First-principles data

HISS predicts that a defect pair of germanium at the aluminum position and a nitrogen-site vacancy (Ge_Al–V_N) in aluminum nitride (net spin 1 μB at charge -1 and 0 μB at charge -2, in a metastable form at charge -2) (remark: one charge is never the lowest (negative U)) has a mass-weighted displacement ΔQ between the charge states (-1/-2) of 3.56 amu^½ Å and a largest displacement of an atom between the charge states (-1/-2) of 0.32 Å.

TASK on r²SCAN geometries predicts that Ge (Fd-3m) with S on 3.12% of the Ge sites (1.4×10²¹ cm⁻³) (periodic array of neutral dopants, at the undoped r2SCAN lattice, no spin-orbit coupling, conduction band edge taken at L) (remark: not checked against measurements; a negative gap means that bands overlap; its carriers are neither clearly free nor bound) has a calculated gap between the doped cell's filled and empty bands (at the sampled k-points) of -0.268 eV.

r²SCAN predicts that a defect pair of calcium at the yttrium position and germanium at the yttrium position (Ca_Y–Ge_Y) in cubic yttria (charge 0, on the Y site with 6 O at 2.25 to 2.33 Å, atom: Ge with 4 O at 1.80 to 1.82 Å, part of the defect) has a Bader charge of Ge (ground state) of 2.38 e.

harmonic transition-state theory on rev-vdW-DF2 gives Al(CH3)F* → Al(CH3)* + F* over the clean Al-terminated D023-ZrAl3(110) surface (remark: this method missed its lab check on barriers) a log10 of the forward rate constant in s⁻¹ (200 °C) of 8.5, a log10 of the forward rate constant in s⁻¹ (300 °C) of 9.3, a log10 of the forward rate constant in s⁻¹ (400 °C) of 9.9 and a log10 of the backward rate constant in s⁻¹ (300 °C, per site at unit coverages) of 10.7.

r²SCAN+rVV10 predicts that the CoSi2(001)/Pca2_1-Hf0.5Zr0.5O2(001)/CoSi2(001) junction in short circuit with Si termination of both electrodes (8 cation planes thick, ordered alloy, fluorite-type CoSi2 strained to fit the film, abrupt single-domain model, polarization counted from cubic fluorite, with 1/2 O added and 1/2 H added for each outermost cation at its top interface, polarized toward the top interface, at the interface that the polarization points toward) (remark: not checked against measurements; the electrode is strained by up to 5.1%; an electrode reconstructed) has a greatest height of the film's O beyond its outermost cations of 1.02 Å.

r²SCAN predicts that a Ga atom (bonded to 4 O; 3.84 Å from the defect) at an O vacancy (charge +2; the missing O was bonded to 2 Ga and 1 Zn; nearest metals Ga at 2.0 Å, Ga at 2.1 Å, Zn at 2.5 Å, Ga at 3.6 Å and Zn at 3.7 Å) in amorphous Ga-Zn-O with Ga:Zn = 5:1 (remark: such values missed their lab check; a learned potential made the glass) has a quadrupole coupling C_Q of ⁷¹Ga of -20.6 MHz and a field-gradient asymmetry η of 0.35.

HSE06-D3(BJ)//r²SCAN+rVV10 predicts that the reaction O-InCl2* + Sb(SiMe3)3 → O-InCl(Sb(SiMe3)2)* + SiMe3Cl (ligand swap with a co-reactant; following O-H* + InCl3 → O-InCl2* + HCl; the grafted In is bonded to one O and one OH of the surface) on hydroxylated (101) surface of α-cristobalite SiO2, 4.9 OH nm⁻², all single silanols (1.63 nm² cell) (remark: not checked against measurements) has an activation barrier (from the adsorbed state) of 1.17 eV, a transition-state energy (relative to the separated reactants) of -0.63 eV and a reverse barrier (from the adsorbed products) of 1.47 eV.

rev-vdW-DF2 predicts that Al(CH3)2Cl2* → Al(CH3)2Cl* + Cl* on the Al-terminated Ni2Al3(10-11) surface (remark: this method missed its lab check) has an activation barrier from the adsorbed reactant of 0.11 eV.